r²SCAN+rVV10 on rev-vdW-DF2 geometries run on OH-covered (0001) face of α-Al2O3 bearing 15.3 bridging OH groups per square nanometre, ordered monolayer of the silanetriol C18H40O3Si (O-H* + R-Si(OH)3 → O-Si(OH)2R* + H2O, R = octadecyl), 3.41 molecules/nm², 2 per cell (remark: this kind of calculation missed its lab check; such changes were mostly too negative; the silanes aren't cross-linked) finished: surface-dipole contribution to the work function change on coating (vacuum-level step, no band bending) = 1.05 eV
rev-vdW-DF2 run on bare Cu(111), ordered monolayer of the thiol C6H5F9S (R-SH → RS* + ½ H2, R = 1H,1H,2H,2H-perfluorohexyl), 2.6 molecules per nm², 1 per cell (remark: this kind of calculation missed its lab check; without the metal adatoms that real thiolates bind; such changes were mostly too negative) finished: WF shift vs. uncoated substrate = 0.23 eV
BEEF-vdW on rev-vdW-DF2 geometries run on bare (001) surface of the monoclinic polymorph of HfO2, ordered monolayer of the thiol C11H24S (R-SH → RS* + H*, R = undecyl, H* on a surface anion), 3.79 molecules/nm², 1 per cell (remark: this kind of calculation missed its lab check; such changes were mostly too negative) finished: surface-dipole contribution to the work function change on coating (vacuum-level step, no band bending) = -1.20 eV